Simulation summary

DFT (r2SCAN) gives the (111) face of zvyagintsevite (Pd3Pb) a WF of 4.53 eV. DFT (r2SCAN) predicts that tetragonal MoSi2 has a minimum swap energy ΔE_swap over pairs of unlike atoms of 6.02 eV. DFT (r2SCAN) predicts that HfTi5C4 (C2/m) has a volume per atom of 12.7 Å³/atom. DFT (r2SCAN) gives SmBi3O6 (P21/c) a ρ of 8.29 g/cm³ and an E_hull (compound itself excluded from the hull) of 24 meV atom⁻¹. DFT-PBEsol predicts that stannite Cu2CdSnSe4 (I-42m) (face: (0 0 1)) has a surface energy weighted by Wulff facet area fractions of 0.41 J m⁻², an area fraction of the dominant facet family in the Wulff shape of 24 %, a flatness of the Wulff construction of 1.43, an equilibrium crystal shape (ECS) elongation of 1, a Wadell sphericity of the Wulff polyhedron of 0.94 and a formation energy ΔE_f for a 5 nm crystallite of -0.258 eV atom⁻¹. DFT (r2SCAN) gives a neutral iridium-site vacancy (V(Ir)) in IrS2 (Pnma) a change in total supercell magnetisation on introducing a vacancy of 1.72 μ_B. DFT (r2SCAN) predicts that alpha-ThSi2-type LaSi2 has an E_f of -0.70 eV atom⁻¹. Measurements on LaSi2 (I41/amd) find a formation enthalpy of -183 kJ/mol, or -0.633 eV/atom (298 K). DFT (r2SCAN) gives a Ba2La2Se5(201) slab (Cmce) a surface formation energy of 0.57 J m⁻². DFT (r2SCAN) predicts that Mg2IrGe2 (C2/m) has a magnetization M of 0.00 μ_B/atom. DFT (r2SCAN) predicts that the (112) surface of Ta5Ru6Rh (Immm) has a surface formation energy of 2.68 J m⁻². DFT (r2SCAN) predicts that BaAl2Te2Se2 (Cccm) has a volume per atom of 33.0 Å³/atom. DFT (r2SCAN) gives the (104) surface of Mn3FeAl4 (P4/mmm) a surface formation energy of 1.56 J m⁻². G0W0@r2SCAN (with r2SCAN's spin-orbit coupling added) predicts that Ba2YAg5S6 (C2/m) has a computed lowest direct G₀W₀ quasiparticle gap including SOC of 2.56 eV and a computed minimum direct gap minus fundamental gap from G0W0 with spin-orbit coupling of 0.20 eV. DFT (r2SCAN) gives PdP (P63/mmc) a ρ of 7.33 g/cm³, an atomization energy per atom of 4.01 eV atom⁻¹ and a DOS(E_F) of 0.399 per eV per atom. the study of doping limits (r2SCAN+rVV10, against HSE06's band edges) gives BaGa2I6 (R3) a CBM energy minus n-type Fermi-level pinning energy of 1.75 eV. hybrid DFT (HSE06) predicts that SnSb2Te4 (R-3m) has a computed band-gap energy of 0.47 eV.